Computed values

The reaction Al(CO)* + 3 F* → Al vacancy + AlF3(CO)(g) at a top Al atom (originally bonded to 5 F) on alpha-AlF3(11-20) (1.39 nm² surface cell) was studied in ωB97M-V//r2SCAN+rVV10 (remark: not checked against measurements), where its E_des of the etch product equals 4.19 eV. The reaction Zr(hfac)* + 3 F* → Zr vacancy + ZrF3(hfac)(g) at a top Zr atom (originally bonded to 6 F) on amorphous ZrF4 (1.39 nm² cell) was studied in RPBE//r2SCAN+rVV10 (remark: not checked against measurements; one site of one small amorphous model), where its E_des of the etch product equals 0.93 eV. Within r2SCAN+rVV10, the reaction Zn(HCOO)* + F* → Zn vacancy + ZnF(HCOO)(g) at a top Zn atom (originally bonded to 4 F and 1 O) on fluorinated wurtzite ZnO(10-10) with 11.9 F/nm² (1.34 nm² surface cell) (remark: not checked against measurements; the surface is metastable, as it has a lower form) is found to have an E_des of the etch product of 2.86 eV. Within r2SCAN+rVV10, the reaction AlCl3(CO)2* + 3 H* (on O) → Al vacancy holding 3 H + AlCl3(CO)2(g) at a top Al atom (originally bonded to 3 O) on clean α-Al2O3(0001) (1.37 nm² surface cell) (remark: not checked against measurements; a state may be metastable; the last uptake includes an O atom's return to its site) is found to have an E_des of the etch product of 2.51 eV. The reaction Mg(NH3)* + 2 Cl* → Mg vacancy + MgCl2(NH3)(g) at a top Mg atom (originally bonded to 5 Cl) on MgCl2(10-14) facet (1.56 nm² surface cell) was studied in RPBE//r2SCAN+rVV10 (remark: not checked against measurements), where its E_des of the etch product equals 1.66 eV. Within RPBE//r2SCAN+rVV10, the reaction Zn(CH3)* + F* → ZnF(CH3)(g) at the added Zn atom (originally bonded to 5 F) on ZnF2(110) carrying one additional ZnF2 formula unit (1.65 nm² surface cell) (remark: not checked against measurements) is found to have an E_des of the etch product of 0.74 eV. Within RPBE//r2SCAN+rVV10, the reaction SnCl3* + F* → Sn vacancy + SnFCl3(g) at a top Sn atom (originally bonded to 5 O and 1 F) on fluorinated rutile SnO2(110) (9.3 F/nm²) (1.29 nm² surface cell) (remark: not checked against measurements; a state may be metastable; sensitive to the slab's thickness) is found to have an E_des of the etch product of 0.42 eV. Within rev-vdW-DF2//r2SCAN+rVV10, the reaction Hf(hfac)4* → Hf vacancy + Hf(hfac)4(g) at a top Hf atom (originally bonded to 6 F) on amorphous HfF4 (a-HfF4) (1.39 nm² surface cell) (remark: not checked against measurements; a state may be metastable; crowded by its periodic images; one site of one small amorphous model) is found to have an E_des of the etch product of 1.11 eV. Within HSE06-D3(BJ)//r2SCAN+rVV10, the reaction SrH* + F* → Sr vacancy + SrHF(g) at a top Sr atom (originally bonded to 7 F) on SrF2(111) (1.29 nm² cell) (remark: not checked against measurements) is found to have an E_des of the etch product of 6.45 eV. The reaction HfCl3* + F* → HfFCl3(g) at the added Hf atom (originally bonded to 6 F) on HfF4(100) carrying one additional HfF4 formula unit (1.52 nm² surface cell) was studied in rev-vdW-DF2//r2SCAN+rVV10 (remark: not checked against measurements), where its E_des of the etch product equals 1.21 eV. The reaction Ni(NMe2)* + Cl* → Ni vacancy + NiCl(NMe2)(g) at a top Ni atom (originally bonded to 5 Cl) on NiCl2(10-14) facet (1.44 nm² surface cell) was studied in RPBE//r2SCAN+rVV10 (remark: not checked against measurements), where its E_des of the etch product equals 1.09 eV. Within r2SCAN+rVV10, the reaction Hf(NH2)* + 3 F* → Hf vacancy + HfF3(NH2)(g) at a top Hf atom (originally bonded to already come out onto the surface, 6.3 Å from its site, and has 6 F) on fluorinated (-111) surface of monoclinic HfO2 with 18.3 F atoms per nm² (reconstructed surface, 1.31 nm² cell) (remark: not checked against measurements; the surface has many rebuilt forms, and lower ones may exist; the surface is metastable, as it has a lower form) is found to have an E_des of the etch product of 3.14 eV.